DFT results

crystal & space group & system & theory & result \\
\hline
lead zinc selenide (Pb$_3$ZnSe$_4$) & P$\bar{4}$3m, No. 215 & - & HSEsol & photon energy at which the absorption coefficient reaches 10 μm⁻¹ 2.054 eV; optical reflectivity at a wavelength of 589 nm 33.02 %; n at 589 nm 3.597; imaginary part of the refractive index at 589 nm 0.593; n at 193 nm 1.107; imaginary part of the refractive index at 193 nm 1.749 \\
BiInS$_3$Sb$_2$Te$_3$ & Cm, No. 8 & Cm order with 100% unlike pairs & HSE06+D3(BJ) & photon energy at which the absorption coefficient reaches 10 μm⁻¹ 1.441 eV; optical reflectivity at a wavelength of 589 nm 48.85 %; imaginary part of the refractive index at 589 nm 1.955; n at 193 nm 1.277; imaginary part of the refractive index at 193 nm 1.640 \\